Computed values

Q: What does HSE06 at r²SCAN's lattice give for Be on Al's site next to a vacancy of N in wurtzite AlN [P63mc] (charge -1, Cs symmetry, atom: the defect's Be, with 3 N as neighbours)?
A: The highest single-atom vibrational wavenumber with all other atoms frozen is 670 1/cm.

Q: What does r2SCAN give for a defect pair of an Al dopant on a Ti site and H in an interstitial position in rutile (TiO2) (charge 0, C1 symmetry, atom: the defect's H, with 1 O and 1 Ti as neighbours) (remark: the perfect host has unstable modes in r2SCAN)?
A: The highest single-atom vibrational wavenumber with all other atoms frozen is 3451 1/cm, the single-atom vibrational frequency along the axis of intermediate stiffness with all other atoms frozen is 1042 1/cm and the lowest vibrational wavenumber from the single-atom partial Hessian (all other atoms frozen) is 751 1/cm.

Q: What does r2SCAN give for a S dopant on a Si site in zinc blende Si0.5Ge0.5 [F-43m] (an ordered alloy, charge +1, Td symmetry, atom: the defect's S, with 4 Ge as neighbours) (remark: the cell may be too small)?
A: The highest single-atom vibrational wavenumber with all other atoms frozen is 198 1/cm, the single-atom vibrational frequency along the axis of intermediate stiffness with all other atoms frozen is 197 1/cm, the lowest vibrational wavenumber from the single-atom partial Hessian (all other atoms frozen) is 197 1/cm and the Einstein frequency along the stiffest axis (all other atoms fixed, 64-site supercell, single k-point) is 210 1/cm.

Task: estimate the RPBE result for Be on B's site next to C on B's site in h-BN [P63/mmc] (at the measured lattice, charge -1, Cs symmetry, atom: the defect's C, with 3 N as neighbours).
Answer: highest single-atom vibrational wavenumber with all other atoms frozen 1192 1/cm

Q: What does RPBE at r²SCAN's lattice give for F on As's site in zinc-blende GaAs [F-43m] (charge +2, C2v symmetry, atom: the defect's F, with 2 Ga as neighbours)?
A: The Einstein frequency along the stiffest axis (all other atoms fixed, 64-site supercell, single k-point) is 202 1/cm.

Q: What does RPBE at r²SCAN's lattice give for a S dopant on a N site in β-Si3N4 (charge -3, C1 but nearly Cs symmetry, atom: the defect's S, with 2 Si and 1 N as neighbours)?
A: The highest single-atom vibrational wavenumber with all other atoms frozen is 398 1/cm.

Q: What does r2SCAN give for a defect pair of a N dopant on an O site and a P dopant on a Si site in hafnon (HfSiO4) (charge +1, Cs symmetry, atom: the defect's P, with 3 O and 1 N as neighbours)?
A: The highest single-atom vibrational wavenumber with all other atoms frozen is 781 1/cm, the single-atom vibrational frequency along the axis of intermediate stiffness with all other atoms frozen is 692 1/cm and the lowest vibrational wavenumber from the single-atom partial Hessian (all other atoms frozen) is 662 1/cm.

Q: What does r2SCAN give for a defect pair of an Al dopant on a Zn site and a Na dopant on a Zn site in wurtzite ZnO [P63mc] (charge 0, C1 symmetry, atom: the defect's Al, with 4 O as neighbours)?
A: The highest single-atom vibrational wavenumber with all other atoms frozen is 541 1/cm, the single-atom vibrational frequency along the axis of intermediate stiffness with all other atoms frozen is 498 1/cm and the lowest vibrational wavenumber from the single-atom partial Hessian (all other atoms frozen) is 487 1/cm.

Q: What does RPBE give for a defect pair of a Cl dopant on a Se site and a Ta dopant on a W site in 2H-WSe2 (2H polytype, at the measured lattice, charge 0, Cs symmetry, atom: the defect's Cl, with 2 W and 1 Ta as neighbours)?
A: The highest single-atom vibrational wavenumber with all other atoms frozen is 274 1/cm.

Q: What does RPBE at r²SCAN's lattice give for a N antisite on the O site in sinoite (Si2N2O) (charge +1, Cs symmetry, atom: the defect's N, with 2 Si as neighbours)?
A: The highest single-atom vibrational wavenumber with all other atoms frozen is 953 1/cm.

Task: estimate the PBEsol at r²SCAN's lattice result for a defect pair of substitutional N and substitutional N in diamond (C) (charge +1, D3d symmetry, atom: the other of the defect's two N, with 3 C as neighbours).
Answer: highest single-atom vibrational wavenumber with all other atoms frozen 926 1/cm

Q: What does r2SCAN give for a defect pair of a Si dopant on an In site and H in an interstitial position in CuAu-I ordered In0.5Ga0.5As [P-4m2] (In and Ga in alternate (001) planes (the real alloy is mostly random), charge 0, Cs symmetry, atom: the defect's H, with 1 Si as neighbours)?
A: The highest single-atom vibrational wavenumber with all other atoms frozen is 1905 1/cm, the single-atom vibrational frequency along the axis of intermediate stiffness with all other atoms frozen is 888 1/cm and the lowest vibrational wavenumber from the single-atom partial Hessian (all other atoms frozen) is 811 1/cm.